First-principles data

MgF2 (101) (P42/mnm)/FeF2 (101) (P42/mnm)
functional: r²SCAN+rVV10
interface separation energy: 1.69 J m⁻²
shortest interatomic distance across the interface: 1.98 Å
interfacial dipole shift: -0.11 eV

La2SiO5 (10-1) (P21/c)/SrZrO3 (110) (Pm-3m)
functional: r²SCAN+rVV10
interface separation energy: 1.83 J m⁻²
shortest interatomic distance across the interface: 2.11 Å
interfacial dipole shift: -0.24 eV

NbN (10-10) (P-6m2)/Al2O3 (100) (C2/m)
functional: r²SCAN+rVV10
remark: this method failed a lab check: work of separation
interface separation energy: 1.95 J m⁻²

Au (001) in contact with YPO4 (100)
functional: r²SCAN+rVV10
remark: this method failed a lab check: a work of adhesion's change between two substrates
work of interfacial separation per unit area: 0.69 J m⁻²
adhesion work (no more than twice the surface energy of the metal): 0.69 J m⁻²
θ_c: 121 deg

ScAl3 (111) (Pm-3m)/GaAsO4 (0001) (P3121)
functional: r²SCAN+rVV10
remark: this method failed a lab check: work of separation
interface separation energy: 1.82 J m⁻²

R-3 BaSnF6(10-10) on Fd-3m Si(100)
functional: r²SCAN+rVV10
interface separation energy: 0.46 J m⁻²
shortest interatomic distance across the interface: 1.78 Å
interfacial dipole shift: -0.98 eV

La2O3 (0001) (P-3m1)/RuAl2 (001) (Fddd)
functional: r²SCAN+rVV10
interface separation energy: 1.33 J m⁻²
shortest interatomic distance across the interface: 1.92 Å
interfacial dipole shift: -1.87 eV

Os (0001) in contact with YPO4 (100)
functional: r²SCAN+rVV10
remark: this method failed a lab check: a work of adhesion's change between two substrates
work of interfacial separation per unit area: 0.87 J m⁻²
adhesion work (no more than twice the surface energy of the metal): 0.87 J m⁻²
θ_c: 140 deg